Simulation summary

Task: estimate the DFT-r2SCAN result for Nb2Pd9Te (P4/mmm).
Answer: DOS(EF) 0.33 per eV per atom

Task: estimate the DFT-r2SCAN result for LaMg2Ag2Sn2 (#166).
Answer: DOS(EF) 0.29 per eV per atom

Q: What does DFT-r2SCAN give for DyFeSi (#129)?
A: The DOS(EF) is 0.81 per eV per atom.

Q: What does DFT-r2SCAN give for La2Ni8Sb (#38)?
A: The DOS(EF) is 0.71 per eV per atom.